Calculated properties

With HSE06 ΔSCF on r²SCAN+rVV10 geometries, we obtain for a C atom (bonded to H, O and 2 C) of intact adsorbed AlMe2(OiPr) on bare α-Al2O3 (0001) substrate (at a coverage of 0.73/nm²) (remark: its lab check passed, but had no case like this; at best metastable, as a reacted form is lower) a core-level C 1s binding energy (from the vacuum level of the adsorbate-free surface, calibrated to one measured line) of 292.09 eV. Calculations on the reaction [C2H3O2]* + Hf(MeCp)2Me2 → Me* + [C2H3O2]Hf(MeCp)2Me* (Hf(MeCp)2Me2 = dimethylbis(methylcyclopentadienyl)hafnium) at a full inhibitor layer of acetic acid (bound by AcOH + OH* → C2H3O2* + H2O; 6.7 per nm²), less one molecule per cell, on amorphous HfO2 surface with an OH density of 6.7 nm⁻² (1.19 nm² supercell, gas pressure 10 Pa) with transition-state theory on rev-vdW-DF2//r²SCAN+rVV10 (remark: not checked against measurements; one patch of a glass that a learned potential made; with estimated vibrations) yield a log10 of the rate constant of the reaction from the adsorbed state in s⁻¹ (250 °C) of -3.9. Calculations on an ordered monolayer of the alkyne C8H6 (R-C≡CH → RCC* + ½ H2, R = phenyl) on bare Cu(111) with rev-vdW-DF2 (remark: this kind of calculation missed its lab check) yield a packing density with the lowest energy per molecule (out of 3.64, 4.55 and 5.21) of 4.55 molecules/nm². Calculations on randomly distributed substitutional P on Ta sites in cubic elemental tantalum (Ta) (space group Im-3m, #229) (6.0 defects per 100 lattice sites) with GGA-PBEsol yield a shortest distance from P to the nearest P of 3.21 Å, a shortest distance from P to the nearest Ta of 2.43 Å and a shortest distance from Ta to the nearest Ta of 2.64 Å. With r²SCAN, we obtain for a Ga atom (bonded to 5 O; 2.97 Å from the defect) at interstitial H (charge -1; as H on metal; nearest metals In at 1.8 Å, Ga at 3.0 Å, Ga at 3.0 Å, In at 3.0 Å and Zn at 3.1 Å) in InGaZnO4 in a low-density amorphous state at 4.75 g/cm³ (remark: such values missed their lab check; a learned potential made the glass; usually not the lowest form at this charge) a quadrupole coupling C_Q of ⁷¹Ga of -18.7 MHz and a field-gradient asymmetry η of 0.43. Calculations on substitutional H on the O site (H_O) in monoclinic gallium sesquioxide (threefold-coordinated O site with two tetrahedral Ga neighbors, +1 charge state, free-carrier scattering neglected, defect concentration 1×10²⁰ cm⁻³, lattice parameters b < c < a) with HSE06 (partly with r²SCAN force constants) + T-matrix and Boltzmann transport (remark: the same calculation in r2SCAN missed its lab check on dopants that give free carriers; the defect's scattering is probably a little low) yield a lattice thermal conductivity at 300 K (along a) of 11.4 W/(m K), a lattice thermal conductivity at 300 K (along b) of 18.0 W/(m K) and a lattice thermal conductivity at 300 K (perpendicular to a and b) of 15.4 W/(m K). Calculations on CsCl-type OsAl(110) with one F adatom per surface cell (cell cross-section parallel to the surface: 102 Å²) with LAK + Boltzmann transport (remark: the same calculation in r2SCAN missed its lab check on pure metals; the bare face reconstructs in this cell) yield a diffuseness 1 - p of electron scattering (share of drift momentum lost, 0 if specular) of 0.750, an added resistivity times thickness per surface of a thick film (averaged over current directions) of 8.30 μΩ cm nm, an added resistivity times thickness per surface of a thick film (current along [001]) of 4.69 μΩ cm nm, an added resistivity times thickness per surface of a thick film (current along [1-10]) of 11.93 μΩ cm nm, a diffuse-scattering cross-section per defect of 19.7 Å² and a rise in resistivity times thickness over the clean surface's, scaled to one defect per nm² of 2.19 μΩ cm nm. Calculations on an individual C atom on a suspended single-layer h-BN membrane with an isolated boron monovacancy with rev-vdW-DF2 on r²SCAN+rVV10 geometries (remark: r2SCAN+rVV10 missed the one such barrier measured; only between two bound sites, not for getting free; partly strain, at r2SCAN+rVV10's lattice constant) yield a barrier to pass through the sheet from where it lands of 0.02 eV. With ωB97X-D3(BJ), we obtain for gaseous Pt(MeCp)Me3 (name: trimethyl(methylcyclopentadienyl)platinum) a zero-point energy of 6.105 eV. With r²SCAN molecular dynamics, we obtain for one impact of a neutral 36 eV Ar atom on (0001) face of graphite (incident along the normal, aimed at a point 0.1 Å from the highest C atom, on a line that passes 0.10 Å from C at the top and 1.36 Å from C at the top, slab at 0 K, depths below the host's highest atom, negative above it) (remark: one trajectory, not a mean) a gain in potential energy (at 64.4 fs) of 18.21 eV, a gain in potential energy (at 77.8 fs) of 15.82 eV, a gain in potential energy (at 88.6 fs) of 13.42 eV, a gain in potential energy (at 99.2 fs) of 17.08 eV and a gain in potential energy (at 139.9 fs) of 12.10 eV. With binary-encounter-Bethe (BEB) theory on Hartree-Fock orbitals with an ωB97M-V threshold, we obtain for gaseous SOF2 (name: thionyl fluoride) (remark: not checked against measurements) a peak total electron-impact ionization cross section of 5.48 Å² and an electron energy at the peak of the ionization cross section of 111 eV. With r²SCAN+rVV10, we obtain for the reaction RuCp2 → C10H9Ru* + H* (by C-H scission, with the H going to the surface's N; RuCp2 = bis(cyclopentadienyl)ruthenium) at a full inhibitor layer of butylphosphonic acid (bound by BuPO3H2 → PC4H10O3* + ½ H2; 5.6 per nm²), less one molecule per cell, on clean TiN(100) surface (A = 1.78 nm² per cell) (remark: not checked against measurements; a structure isn't fully relaxed; from a constrained structure, not a true saddle) a transition-state energy (relative to the separated reactants) of 4.35 eV, an activation barrier (from the adsorbed state) of 4.96 eV and a shift of the transition-state energy by the inhibitor (inhibited less uninhibited surface, each at its best site) of 4.11 eV. Calculations on an M-phase (P21/c) ZrO2 (010) film with 6 layers of metal ions and vacuum on both sides (added O coverage of 1 per 27 Å² on each face, bound as peroxide) with r²SCAN+rVV10 (remark: not checked against measurements) yield a mean cation Bader charge in cation layer 1 (counted from the surface, mean of both faces) of 2.63 e, a mean cation Bader charge in cation layer 2 (counted from the surface, mean of both faces) of 2.67 e and a mean cation Bader charge in cation layer 3 (counted from the surface, mean of both faces) of 2.67 e. With RPBE//rev-vdW-DF2, we obtain for the reaction MoO2(HCl)NCl* → MoO2NCl* + HCl* on Mo/N-terminated β-Mo2N(001) (remark: only an estimate, as no saddle converged) an activation barrier from the adsorbed reactant of 0.09 eV. With transition-state theory on CCSD(T)//PBE0-D3(BJ), we obtain for the gas-phase reaction Ta(OMe)5 + H2S → Ta(OMe)4(SH) + MeOH (remark: not checked against measurements; the saddle lies below the separated products; the barrier from the reactants' complex may be much higher) a log10 of the rate per molecule in s⁻¹ under 100 Pa of the co-reactant (200 °C) of 0.8, a log10 of the rate per molecule in s⁻¹ under 100 Pa of the co-reactant (300 °C) of 1.0 and a log10 of the rate per molecule in s⁻¹ under 100 Pa of the co-reactant (400 °C) of 1.1. With HISS, we obtain for interstitial molecular O2 in amorphous In-Ga-Zn-O with In:Ga:Zn of 10:1:1 (in the configuration beside a void that for defect charge 0 is triplet-state O2, one oxygen atom having a 2.64 Å bond to indium and the other no bond to a metal) (remark: a learned potential made the glass; not checked against measurements, and a related check on crystals missed; one site in one model; includes a lasting rearrangement of the glass) an effective correlation energy U of 0.10 eV. Calculations on S on Al's site in B2 NiAl (space group Pm-3m) with GGA-PBEsol (remark: not checked against measurements) yield an isotropic principal value of the elastic dipole (positive if it expands the crystal) of 0.5 eV. With r²SCAN + Boltzmann transport with a constant mean free path, we obtain for hexagonal Hg3Li (space group P6_3/mmc, #194) (crystal structure from r2SCAN) (remark: this method missed its lab check) an apparent carrier density from the size of the mean Hall coefficient at 295 K of 4.75 ×10²² cm⁻³ and a Hall mobility at 295 K per nm of mean free path of 0.991 cm²/(V s). Calculations on an O atom (neighbours In at 2.07 Å (which has 5 O), In at 2.16 Å (6 O), In at 2.20 Å (6 O)) in amorphous In-Ga-Zn-O (In:Ga:Zn = 5:1:6) (undefected host, quenched structure no. 2, broadening width 1 eV, energies corrected to reproduce the experimental peak in ZnO) with r²SCAN with half a core hole (remark: such values missed their lab check; a learned potential made the glass) yield an onset of the O K-edge absorption (where the cross-section reaches 0.25 Mb) of 531.07 eV, a centroid of the O K-edge absorption (over 528 to 548 eV) of 538.05 eV, a peak energy of the O K-edge absorption (1st of 3 peaks) of 534.5 eV, a peak energy of the O K-edge absorption (2nd of 3 peaks) of 539.1 eV and a peak energy of the O K-edge absorption (3rd of 3 peaks) of 544.0 eV. With r²SCAN, we obtain for an O atom (bonded to 1 In, 2 Ga and 1 Zn; 2.88 Å from the defect) at an O vacancy (charge +2; the missing O was bonded to 3 Ga; nearest metals Ga at 2.5 Å, Ga at 2.7 Å, Ga at 3.3 Å, Zn at 3.3 Å and Zn at 3.4 Å) in amorphous In-Ga-Zn-O (In:Ga:Zn = 1:2:1) (remark: not checked against measurements; a learned potential made the glass; includes a lasting rearrangement of the glass; without the cell's charged background, about 0.2 eV higher per unit of positive charge; with the core hole its sign may differ) an initial-state O 1s binding-energy shift (relative to its element's mean in the defect-free film) of 0.96 eV and an initial-state O 1s binding-energy shift (relative to the same atom without the defect) of 0.25 eV. Calculations on the splitting of the silicon model compound SiH2(SiH3)-SiH3 at the Si-Si bond by the F⁻ anion in water (associative attack at 1 molar etchant, with 3 more water molecules included explicitly) with ωB97M-V/SMD//B3LYP-D4 (remark: this method missed its lab check; the change with temperature is unreliable; rough, as its top isn't a saddle) yield a Gibbs energy barrier at 80 °C (largest rise from the reactants or any minimum reached first) of 107.6 kJ/mol and a log10 of the Eyring rate per bond in s⁻¹ (80 °C, 1 mol/L of etchant) of -3.0. With RPBE + Boltzmann transport, we obtain for CrB-type scandium monosilicide (remark: the same calculation in r2SCAN missed its lab check) a phonon-limited resistivity at 673 K (along a) of 126 μΩ cm, a phonon-limited resistivity at 673 K (along b) of 80.2 μΩ cm, a phonon-limited resistivity at 673 K (along c) of 23.2 μΩ cm and a phonon-limited resistivity at 673 K (averaged over directions) of 47.2 μΩ cm. Calculations on substitutional Ta (Ta_Si) in elemental silicon-I (charge 0, spin 1/2, about D2d symmetry, nucleus: Si with 3 Si at 2.35 Å and 1 Ta at 2.51 Å, 2.51 Å from the atom with the most spin, mean of 4 alike) with HSE (remark: the isotropic part lacks core polarization) yield an isotropic ²⁹Si hyperfine coupling a of 29.5 MHz and an axial ²⁹Si hyperfine coupling b (A∥ = a + 2b) of 0.99 MHz. Calculations on SiHF3/MoSi2(110) (tetragonal phase, Mo/Si-terminated) with detailed balance with unit sticking on RPBE//rev-vdW-DF2 (remark: the same calculation in rev-vdW-DF2 missed its lab check on binding energies) yield a log10 of the desorption rate constant in s⁻¹ (200 °C) of 11.0, a log10 of the desorption rate constant in s⁻¹ (300 °C) of 11.8 and a log10 of the desorption rate constant in s⁻¹ (400 °C) of 12.4.